compound, space group, system, method, remark, result
a-InGaZnO (In:Ga:Zn = 2:1:2), -, "Zn atom (bonded to 4 O; 3.95 Å from the defect) at an O vacancy (charge 0; the missing O was bonded to 1 In, 1 Ga and 1 Zn; nearest metals Ga at 1.6 Å, Zn at 1.6 Å, In at 2.0 Å, In at 3.5 Å and Ga at 3.6 Å)", LAK on r2SCAN geometries, such values missed their lab check; a learned potential made the glass, C_Q(⁶⁷Zn) 31.5 MHz
beta-Ga2O3, C2/m, "interstitial Ga, charge +2, spin 1/2, about Cs symmetry, nucleus: O with 4 Ga at 1.90 to 2.17 Å, 2.93 Å from the atom with the most spin", r2SCAN on HSE06 geometries, this charge is never the stable one, nuclear quadrupole coupling constant of ¹⁷O -2.52 MHz; spin density integrated over the atom's Voronoi cell 0.067 electrons
amorphous SiO2 with 4.1 OH per nm², -, "inhibitor layer of FC6H4NH2 (bound by FC6H4NH2 + OH* → C6H5NF* + H2O), 1.45 nm² cell", ωB97M-V//r2SCAN+rVV10, r2SCAN+rVV10 missed its lab check on layers' densities and losses; one patch of a glass that a learned potential made; the slab has a lower form; this layer may not form, stepwise reaction energy per added molecule for a coverage increase from 0 to 0.7 molecules/nm² -0.10 eV; stepwise reaction energy per added molecule for a coverage increase from 0.7 to 1.4 molecules/nm² 0.06 eV; stepwise reaction energy per added molecule for a coverage increase from 1.4 to 2.1 molecules/nm² -0.03 eV; stepwise reaction energy per added molecule for a coverage increase from 2.1 to 2.8 molecules/nm² 0.24 eV
removal of one neutral chlorine atom from MoSCl2⁺ in vacuum to leave MoSCl⁺, -, -, ωB97M-V//ωB97X-D3(BJ), not checked against measurements, E_diss at 0 K 3.54 eV
gaseous Ge(SH)⁻, -, anion of: (sulfanyl)germanium, ωB97M-V//ωB97X-D3(BJ), -, spin multiplicity of the ground state 3
gas-phase reaction HfCp2(OiPr)2 → HfCp2(OH)(OiPr) + propene, -, -, transition-state theory on r2SCAN-D4//PBE0-D3(BJ), not checked against measurements, log10 k∞ (s⁻¹) at 200 °C -13.4; log10 k∞ (s⁻¹) at 300 °C -8.6; log10 k∞ (s⁻¹) at 400 °C -5.2
gaseous GaMe3(C2H4), -, name: (ethylene)trimethylgallium, PBE0-D3(BJ)//ωB97X-D3(BJ), not checked against measurements, ionization energy without geometry relaxation 8.96 eV; adiabatic ionisation energy 8.01 eV; adiabatic electron affinity E_ea 0.48 eV; vertical detachment energy of the anion 1.85 eV
SiO2 on Si(001), -, Si atom (bonded to 4 O at 1.60 to 1.62 Å; 5.6 Å into the amorphous SiO2 from the interface) (the lower in binding energy of 2 such) in a stack, HSE06 ΔSCF, atoms' shifts narrowly missed their lab check; one small model of the interface; the frozen core made Si's shifts 12% too large in test molecules; includes this model's interface dipole, ΔE_B(Si 2p) referenced to the average line position inside the silicon 3.94 eV
Al3V, "I4/mmm, tetragonal", "jump of one host Al atom into a neighboring Al vacancy, D0_22 phase, 2.78 Å hop of Al from Wyckoff position 2b to Wyckoff position 4d, jump vector (-0.5, 0, -0.25) in fractional coordinates", LAK + a wind-force scattering model, "the same calculation in r2SCAN missed its lab check; the scattering model may not suit this case; may be far off, as the crystal has few carriers; the calculated sign isn't robust; its sign is often wrong in transition metals", "K (= Z*_w·ρ, j ∥ jump direction, negative along the electron flow) -43 uOhm cm"
reaction RhF6(g) + 3 [AlH(CH3)2]2(g) → Rh(s) + 1/2 Al(CH3)3(g) + 5 Al(CH3)2F(g) + 1/2 Al(CH3)F2(g) + 3 H2(g), -, -, ωB97M-V with measured sublimation enthalpies, this method missed its lab check, reaction enthalpy at 298 K -17.41 eV
the gas-phase reaction GeMe3(SiH3) → GeMe2(SiH3) + Me, -, -, PBE0-D3(BJ), -, bond dissociation enthalpy at 298 K 314.5 kJ mol⁻¹; reaction entropy at 298 K and 1 bar 171 J/(mol K)
N on O's site in amorphous InGaZnO4, -, "at an O site originally bonded to In at 2.06 Å, Zn at 2.16 Å, In at 2.21 Å, In at 2.24 Å", r²SCAN, "a learned potential made the glass; not checked against measurements, and a related check on crystals missed; a single hole may be bound too weakly; one site in one model; the holes would rather be in the valence band", donor ionization energy (0/+1) 1.49 eV; ε(0/+1) − E_v -0.04 eV
wurtzite ZnO, "P63mc, hexagonal", "vanadium-on-zinc substitution, charge state +3, free-carrier scattering neglected, defect concentration 1 × 10²⁰ cm⁻³", HSE06 (partly with r2SCAN force constants) + T-matrix and Boltzmann transport, the same calculation in r2SCAN missed its lab check on dopants that give free carriers; the defect's scattering is probably a little low; the longest shear waves are probably too slow, defect contribution to the mean phonon scattering rate at 0.5 THz 0.10 ns⁻¹; defect contribution to the mean phonon scattering rate at 1 THz 1.1 ns⁻¹
single Cu adatom on 1 ML pseudomorphic W/Ru(0001), -, -, RPBE, not checked against measurements; the added element's arrangement is assumed, activation energy for adatom hopping along the easiest direction 0.091 eV
reaction Si(CH3)(N(C(CH3)(NCH3))(CH3))* → Me-amd* + SiCH3* on Ni(111), -, "Me-amd: N,N'-dimethylacetamidinate", RPBE//rev-vdW-DF2, not checked against measurements, ΔE_rxn (species adsorbed separately) -0.19 eV
reaction HF + GeH3(OH) → H2O + GeH3F in aqueous solution, -, "purely implicit solvation in pure water, undissociated molecules at 1 M", DLPNO-CCSD(T)/CBS//B3LYP-D4 plus ωB97M-V/SMD solvation, checked against only a few measurements; the continuum hydrates HF too weakly, reaction free energy at 25 °C -27.8 kJ mol⁻¹
Au adatom on free-standing 1L 1H-WSe2 with one V_W point defect, -, -, HSE06+rVV10 on r2SCAN+rVV10 geometries, not checked against measurements; leaving the opening costs more, energy barrier for passing through the monolayer from its lowest-energy site 0.29 eV
"HBr-adsorbed Ge(100) (θ = 6.3 HBr/nm², clean starting surface: p(2×2), buckled dimers)", -, "removal of one surface atom as GeBr4(g), A = 1.28 nm² per surface cell", rev-vdW-DF2//r2SCAN+rVV10, "not checked against measurements; a rebuilt layer, which a real surface needn't reach; an upper bound", "removal energy of the most easily removed site found, with surface species providing any ligands 3.31 eV"
acid-base equilibrium Cu(C3H4N2)(H2O)3⁺ = Cu(C3H4N2)(OH)⁰ + 2 H2O + H⁺ in aqueous medium, -, "ligand, in any protonation state: pyrazole", ωB97M-V/SMD//B3LYP-D4 with no outer waters and a literature proton hydration energy, this method missed its lab check; the method's mean absolute error on like measurements is 4.1 log units, acid dissociation constant (pKa) at 25 °C 4.6; ΔG° of reaction at 25 °C 26.3 kJ mol⁻¹
gaseous C2F6⁺, -, "doublet, cation of: hexafluoroethane", ωB97X-D3(BJ), -, Hirshfeld atomic charge of each F 0.06 e; Hirshfeld atomic charge of each C 0.33 e; Hirshfeld spin population ρ_spin of each F 0.09; Hirshfeld spin population ρ_spin of each C 0.24
"hydrogen interstitial defect in a-In-Zn-O, In/Zn = 1/5", -, "structure 2, 150 atoms per cell", r²SCAN, a learned potential made the glass; not checked against measurements; the RPA puts such levels lower in energy; the trap may ionise in a larger cell, "+1/-1 transition level depth below the conduction band edge, from the global-minimum site of each charge state -1.37 eV"
H2O adsorbed on Mo/Si-terminated tetragonal MoSi2(110), -, -, r2SCAN+rVV10//rev-vdW-DF2, the same calculation in rev-vdW-DF2 missed its lab check, ΔE_ads (negative for stable adsorption) -0.81 eV
clean α-Al2O3(0001) surface, -, "Cl atom (bonded to Zr, and to Al of the surface; Cl-Zr 2.62 Å, Cl-surface Al 2.27 Å; one of 2 alike) of intact adsorbed ZrCl4, adsorbate coverage of 0.73 per nm²", PBEsol ΔSCF on r2SCAN+rVV10 geometries, "its lab check passed, but had no case like this", "Cl 2p3/2 BE (vs. E_vac of the adsorbate-free surface, one-point calibration to experiment) 204.59 eV"
AlF2I adsorbed on Al/Co-terminated CoAl(110), -, -, detailed balance with unit sticking on optB88-vdW//rev-vdW-DF2, "the same calculation in rev-vdW-DF2 missed its lab check on binding energies; a pose with a barely broken bond is lower; some starts fell apart, so it may be short-lived", common logarithm of the desorption rate coefficient k_des in s⁻¹ at 200 °C -2.7; common logarithm of the desorption rate coefficient k_des in s⁻¹ at 300 °C 0.8; common logarithm of the desorption rate coefficient k_des in s⁻¹ at 400 °C 3.2